According to DFT-r2SCAN, orthorhombic AlSrB3O7 (space group Cmme) has a volume of 8.8 Å³ per atom.
According to DFT-r2SCAN, cubic InCa(2 1 1) surface (space group Pm-3m) has a work function of 3.28 eV.
According to r²SCAN+rVV10, half-Heusler IrZrAs has a computed band gap of 0.72 eV.
According to band alignment in G0W0 (on r²SCAN's bands), orthorhombic OsSrO5(1 0 0) surface (space group P212121) has an ionisation energy by G0W0 at the most stable face of 7.10 eV and an electron affinity by G0W0 of 3.93 eV.
At the DFT-r2SCAN level, orthorhombic SrGaO4B (space group Pccn) shows a computed band gap of 4.59 eV.
According to r²SCAN+rVV10, calcite-type indium borate(10-14) surface (space group R-3c) has a surface energy of 1.10 J/m².
According to DFT-r2SCAN, monoclinic Sn3CuRu2Nb3 (space group Cc) has a volume of 19.4 Å³ per atom.
At the DFT-HSE06 level, hexagonal BaNaSb (space group P63/mmc) shows a computed least direct gap of 1.18 eV.